First-principles data

Compound & Space group & Theory & Remark & Result \\
\hline
ZrNb3Ta2Au4 & Amm2 & HSE & - & average DOS within approximately ±0.4 eV of the Fermi level 0.524 states/eV per atom; mixing energy relative to Nb$_2$TaAu$_2$ and Zr$_2$TaAu$_2$ in the I4/mmm structure -0.116 meV atom⁻¹ \\
BaCaPtAl & R3m & MS1 & - & average DOS within approximately ±0.4 eV of the Fermi level 0.877 states/eV per atom \\
Fe$_2$CsSb$_2$ & I4/mmm & GGA-PBEsol & doubtful: the cells may differ in a second way, such as a distortion that only some of them made, so their differences needn't come from the stated change & average DOS within approximately ±0.4 eV of the Fermi level 0.598 states/eV per atom; spin polarisation of the electronic states near the Fermi level 17.02 %; largest single-site spin moment (m$_{max}$) 1.980 μB \\
NpNa$_4$O$_5$ & I4/m & TPSSh & doubtful & calculated max. energy gap near E$_F$ 2.968 eV \\